First-principles data

Crystal & System & Theory & Remark & Result \\
\hline
a-Ru$_{60}$W$_{15}$N$_{25}$ & generated by the melt-quench method, ionic motion neglected & r²SCAN + Kubo-Greenwood on PBEsol geometries & this method missed its lab check on glasses; a learned potential made the glass & residual electrical resistivity 142 μΩ-cm \\
reaction IrCl3* + H* → IrCl2* + HCl* on the Ir(111) surface & - & RPBE//rev-vdW-DF2 & this method puts whole depositions too far uphill; a bond is so stretched that an adsorbate may be little more than its pieces & reaction energy with each species adsorbed separately 0.73 eV \\
gas-phase dissociation Ir(hfac)(cod) → Ir(cod) + hfac & cod: 1,5-cyclooctadiene, hfac: hexafluoroacetylacetonato & ωB97M-V//ωB97X-D3(BJ) & not checked against measurements & bond dissociation energy D_0 5.46 eV \\
S substituting for one W atom at a depth of 5.1 Å in Si-terminated tetragonal WSi$_{2}$(112) & off-site relaxation of S & BEEF-vdW on rescaled rev-vdW-DF2 geometries & the same calculation in rev-vdW-DF2 missed its lab check on pure metals & S_W defect formation energy with chemical potentials from gas-phase H$_{2}$S minus H$_{2}$ for S and the elemental solid for W 4.43 eV \\
an O vacancy near the interface of amorphous HfO2 on amorphous InGa3Zn2O8 & 3.0 Å into the amorphous HfO2 from interface 2, at a site bonded to 3 Hf & HISS & one site in one model; shallow levels aren't counted; a lower structure may be missing & stable charge q between the valence and conduction band edges of a-InGa$_{3}$Zn$_{2}$O$_{8}$ 2 e \\
Si–O bond cleavage in Si(OSiH$_{3}$)$_{2}$F-OSiH$_{3}$ (a cluster model of SiO$_{2}$) by NH$_{2}$O⁻ in aqueous solution & associative pathway, 3 additional explicit waters, etchant concentration 1 mol/L & ωB97M-V/C-PCM//B3LYP-D4 & this method missed its lab check & complexation free energy at 25 °C (reactant complex minus separated reactants) 23.2 kJ/mol; ΔG$_{TS1}$ referenced to the separate reactants (Si–O bond making and H transfer, T = 25 °C) 38.2 kJ/mol; free energy of intermediate 1 (adduct) at 25 °C with respect to the separated reactants -44.7 kJ/mol; ΔG‡(TS2) with respect to the separated reactants for Si–O bond formation at 25 °C 9.2 kJ/mol; G(INT2, adduct) − G(separated reactants) at 25 °C -13.5 kJ/mol; ΔG(TS3, Si–O cleavage) vs. separated reactants at 25 °C 21.6 kJ/mol \\
wet-etch reaction in which H$_{3}$PO$_{4}$ in water breaks the Si-Si bond of silicon modeled as a SiH(SiH$_{3}$)(OH)-SiH$_{3}$ cluster & 3 additional explicit waters, etchant concentration 1 mol/L, direct mechanism with no adduct formation, alternative to the lowest-energy path located & ωB97M-V/SMD//B3LYP-D4 & this method missed its lab check & Gibbs free energy barrier at 25 °C (largest rise from the reactants or any preceding minimum) 110.9 kJ/mol \\
hydrogenated amorphous silicon nitride (SiN:H) with 20% H (modelled as Si44N62H26) & reaction Si-H + NH3 → Si-NH2 + H2 of one molecule with one Si-H bond, mean over 3 typical bonds & PBE0-D3(BJ) on r²SCAN+rVV10 geometries & barely checked against measurements; the glass is a bond-switching model; probably about 0.2 eV too low, to judge by coupled cluster on molecules; at some sites it includes a lasting rearrangement of the glass & transition state energy E$_{TS}$ (referenced to the free gas and pristine glass) 1.79 eV \\